DFT results

atomistic model 2 of SiO2 on the basal planes of 4H-SiC, C dangling bond (backed by three Si, a C adatom over a second-layer C) (charge +1; at the interface at the Si face (0001) of 4H-SiC; nearest its centre are C at 0.0 Å, C at 1.7 Å and Si at 1.9 Å) in a stack by PBEsol on HSE06 geometries (remark: atoms' shifts narrowly missed their lab check; one small model of the interface) → initial-state C 1s binding-energy shift caused by the defect (one atom 0.0 Å from the defect's centre) 1.83 eV, initial-state C 1s binding-energy shift caused by the defect (one atom 1.7 Å from the defect's centre) 2.25 eV, initial-state Si 2p binding-energy shift caused by the defect (mean over 3 atoms 1.9 Å from the defect's centre) 0.98 eV, initial-state C 1s binding-energy shift caused by the defect (mean over 6 atoms 3.3 Å from the defect's centre) 0.60 eV, initial-state O 1s binding-energy shift caused by the defect (mean over 2 atoms 3.5 Å from the defect's centre) 0.43 eV, initial-state Si 2p binding-energy shift caused by the defect (one atom 3.5 Å from the defect's centre) 1.29 eV
SiMe3(NEt2) adsorbed on bare Co(0001), coverage 0.68 per nm², intact by r2SCAN+rVV10 (remark: this method missed its lab check; at best metastable, as a reacted form is lower in r2SCAN+rVV10) → adsorption energy (negative if bound) -1.01 eV
near-interface oxygen vacancy in a-ZrO2/a-Al2O3, 5.2 Å into the amorphous Al2O3 from interface 1, total charge +1, reaction: H in the O vacancy → the vacancy + H on a nearby anion by HSE06 + transition-state theory with a kT/h prefactor (remark: one path at one site in one model; not checked against measurements) → log10 of the zero-point-corrected forward rate per second (at 125 °C) -4.8, log10 of the zero-point-corrected forward rate per second (at 400 °C) 2.7, log10 of the zero-point-corrected reverse rate per second (at 125 °C) 1.0, log10 of the zero-point-corrected reverse rate per second (at 400 °C) 6.1
a-InGaO (In:Ga = 1:5), In atom (bonded to 5 O; 3.91 Å from the defect) at an O vacancy (charge 0; the missing O was bonded to 3 Ga; nearest metals Ga at 1.4 Å, Ga at 1.5 Å, Ga at 2.3 Å, Ga at 2.7 Å and Ga at 3.4 Å) by LAK on r2SCAN geometries (remark: such values missed their lab check, which had only other elements; a learned potential made the glass; includes a lasting rearrangement of the glass) → quadrupole coupling C_Q of ¹¹⁵In -304 MHz
cleavage of the Ge–H bond in the SiGe cluster model Ge(GeH3)2(SiH3)-H by aqueous F⁻, 3 further explicit waters, etchant at 1 mol/L, direct path with no adduct by ωB97M-V/SMD//B3LYP-D4 (remark: this method missed its lab check) → Gibbs energy of the reactant complex relative to the separated reactants (25 °C) 33.9 kJ/mol, Gibbs energy of the transition state relative to the separated reactants (Ge-F forms, Ge-H breaks and H transfer, 25 °C) 176.5 kJ/mol, Gibbs energy of the product complex relative to the separated reactants (25 °C) 67.4 kJ/mol
gaseous Zr(NH2)(NMe2)2, name: amidobis(dimethylamido)zirconium by ωB97M-V//ωB97X-D3(BJ) → Zr 4d share of the orbital emptied by vertical ionization 65 %, Zr 5s share of the orbital emptied by vertical ionization 31 %, root-mean-square radius of the orbital emptied by vertical ionization 1.8 Å
SiHBr* dissociation into SiH* and Br* on the Si-terminated C49-TiSi2(021) surface (a < c < b) by optB88-vdW//rev-vdW-DF2 (remark: the same calculation in rev-vdW-DF2 missed its lab check) → activation barrier from the adsorbed reactant 0.16 eV
aluminum (111) surface, bare before adsorption, with 7.3 × 10¹⁴ Cl atoms/cm² adsorbed, reaction 1/2 Cl2(g) → Cl(surface), 0.83 nm² cell by RPBE//r2SCAN+rVV10 (remark: r2SCAN+rVV10 missed its lab check; a rebuilt layer, which a real surface needn't reach) → mean reaction energy (from zero up to this coverage) -1.89 eV, mean reaction energy (from 4.8 per nm² up to this coverage) -1.90 eV
HF on clean amorphous Al2O3, coverage 0.90 per nm², intact by HSE06-D3//r2SCAN+rVV10 (remark: not checked against measurements; one small patch, and a learned potential made the glass; at best metastable, as a reacted form is lower in r2SCAN+rVV10) → adsorption energy (negative if bound) -0.84 eV
an extra In atom in amorphous TaN, relaxed from the largest voids, mean over sites by RPBE on r2SCAN geometries (remark: not checked against measurements; a learned potential made the glass) → solution energy (against bulk In) 2.01 eV
θ-TaN (P-6m2, no. 187), Ga–vacancy complex (Ga_Ta–V_Ta), in the lowest form on its migration path by PBEsol (remark: a rival form or path lies close; not checked against measurements) → lowest principal value of the elastic dipole (positive if it expands the crystal) -21.0 eV, middle principal value of the elastic dipole (positive if it expands the crystal) -5.1 eV, highest principal value of the elastic dipole (positive if it expands the crystal) 0.4 eV
vacancy-compensated Sr-doped Pca2₁ Hf0.75Zr0.25O2, Sr on 6.25% of cation sites and vacancies on 3.12% of O sites, stress-free, one quasi-random Hf23Zr7Sr2O62 cell by HSE06 (remark: not checked against measurements) → mean optical permittivity 4.37
an intermediate of the gas-phase silylation PtCl2(CO)2 + Si2H6 → Pt(SiH3)Cl(CO)2 + SiH3Cl, singlet, whose only reacting bonds are the old Pt-Cl and the new Pt-Si by ωB97M-V//ωB97X-D3(BJ) (remark: not checked against measurements) → enthalpy at 298 K relative to the separated reactants -38.1 kJ/mol
CHOH adsorbed on Ru(10-11) by optB88-vdW//rev-vdW-DF2 (remark: the same calculation in rev-vdW-DF2 missed its lab check; some starts fell apart, so it may be short-lived) → formation energy (against CH4(g), H2O(g) and H2(g)) 0.93 eV
bare Si(100), with buckled dimers (p(2×2)), O atom (in C4H10AlO; bonded to C and Al, and to Si of the surface) of reacted AlMe2(OiPr) (split into C4H10AlO (on Si) and CH3 (on Si)), coverage 0.85 per nm² by PBEsol ΔSCF on r2SCAN+rVV10 geometries (remark: not checked against measurements; other products may be lower) → core-level O 1s binding-energy shift (relative to O bonded to C and Al in gaseous AlMe2(OiPr)) 1.23 eV
clean Ge(100)-p(2×2) with buckled dimers, surface Ge atom (bonded to H and 3 Ge; 0.4 Å below the adsorbate-free surface's top heavy atom) beside reacted GeH4 (split into GeH3 (on Ge) and H (on Ge)), coverage 0.78 per nm² by r2SCAN ΔSCF on r2SCAN+rVV10 geometries (remark: its lab check passed, but had no case like this; a 3p hole stands in for the 3d one; other products may be lower) → core-level Ge 3d5/2 binding energy (from the vacuum level of the adsorbate-free surface, calibrated to one measured line) 33.44 eV, core-level Ge 3d5/2 binding-energy shift (relative to the substrate's own line) -0.36 eV, initial-state part of the Ge 3d5/2 shift (relative to the substrate's own line) -0.51 eV, final-state (screening) part of the Ge 3d5/2 shift (relative to the substrate's own line) 0.15 eV
isolated neutral In–Lu diatomic system, lowest electronic state found, relative to the separate atoms by scalar-relativistic LDA (remark: not checked against measurements) → interaction energy (1.5 Å apart) 31.59 eV, interaction energy (1.6 Å apart) 21.09 eV, interaction energy (1.8 Å apart) 9.091 eV, interaction energy (2 Å apart) 3.228 eV, interaction energy (2.2 Å apart) 0.262 eV, interaction energy (2.4 Å apart) -1.212 eV
a shorted capacitor of tetragonal (P4mm) KNbO3 (001) between Al(001) electrodes, 16 cation planes thick, ending in NbO2 below and KO above, fcc Al strained to fit the film, abrupt single-domain model, at the top electrode by spin-polarized r2SCAN+rVV10 on geometries relaxed without spin (remark: the same calculation in r2SCAN+rVV10 missed its lab check; an electrode reconstructed; sensitive to the k-mesh; carriers spilled into the film in r2SCAN+rVV10, so barriers and fields reflect a pinned band edge, not the interface; includes any change in the interface's bonding) → change in the electron barrier on polarization switching (pointing away from the electrode minus toward it) 0.29 eV
Mo adlayer on the Si-terminated Mo5Si3(110) surface, 1.01 nm² cell by RPBE//rev-vdW-DF2 (remark: not checked against measurements; at best metastable in rev-vdW-DF2; lies above a mixture of thinner and denser layers in rev-vdW-DF2) → mean formation energy per adsorbate (15.9 per nm², against Mo(s)) 0.64 eV
interstitial H near the interface of Hf0.5Zr0.5O2/SiO2 on Si(001), 1.0 Å into the Si from interface 1, the upper (001) face of Si against SiO2, bonded to 2 Si at charge +1, bonded to 1 Si at charge -1 by r2SCAN (remark: one site in one model; one charge is only metastable; a lower state of another sort isn't counted; the same calculation in HSE06 missed its lab check) → transition level above valence band of Si (+1/0) 0.79 eV
a 6-layer stack of MoSe2 in AbA BcB CaC AbA BcB CaC stacking, sites lettered from the bottom, anions in capitals by HSE06-D3(BJ) on r2SCAN+rVV10 geometries (remark: not checked against measurements) → electrostatic potential step (vacuum above minus below) -241.3 mV, out-of-plane 2D polarization (positive upward) -2.137 pC/m
interstitial H at the Σ3 (112)[1-10] symmetric tilt grain boundary in fluorite CoSi2, one solute atom per 1.04 nm² by RPBE (remark: not checked against measurements) → segregation energy from an interstitial site in bulk CoSi2 (negative if bound) (most stable site) -0.43 eV
Rh (Fm-3m), interstitial O at the 1/2⟨110⟩ edge dislocation, Burgers vector 1/2⟨110⟩, line along ⟨112⟩, glide plane (111), one defect per 9.3 Å of line by PBEsol (remark: the same calculation in r2SCAN missed its lab check in other metals) → binding energy to the dislocation (positive if they attract) 1.43 eV
W on Ga's site near the interface of amorphous Al2O3 on amorphous InGa3Zn2O8, 6.3 Å into the amorphous InGa3Zn2O8 from interface 1 by TASK (remark: one site in one model; includes a wider rearrangement of the stack; the same calculation in HSE06 missed its lab check) → transition level above valence band of amorphous InGa3Zn2O8 (+3/+2) 1.38 eV